Simulation summary

Formula & Method & Remark & Log10 of the desorption rate constant in s⁻¹ (200 °C) & Log10 of the desorption rate constant in s⁻¹ (300 °C) & Log10 of the desorption rate constant in s⁻¹ (400 °C) \\
\hline
adsorbed CH$_{3}$C(CH$_{2}$)CH$_{3}$ on Al/Rh-terminated RhAl(110) & detailed balance with unit sticking on r2SCAN+rVV10//rev-vdW-DF2 & the same calculation in rev-vdW-DF2 missed its lab check on binding energies & 6.3 & 8.1 & 9.4 \\
Si2H6 adsorbed on Si-terminated HfSi(210) (axes b < c < a) & detailed balance with unit sticking on rev-vdW-DF2 & this method missed its lab check on binding energies & -0.2 & 2.8 & 5.0 \\
MoOBr$_{3}$–MoSi$_{2}$(110) adsorption system (tetragonal substrate, molybdenum/silicon surface termination) & detailed balance with unit sticking on RPBE//rev-vdW-DF2 & the same calculation in rev-vdW-DF2 missed its lab check on binding energies & -11.6 & -6.2 & -2.5 \\
C$_{6}$H$_{6}$ on Si-terminated C54-TiSi$_{2}$(111) & detailed balance with unit sticking on r2SCAN+rVV10//rev-vdW-DF2 & the same calculation in rev-vdW-DF2 missed its lab check on binding energies & 10.5 & 11.2 & 11.7 \\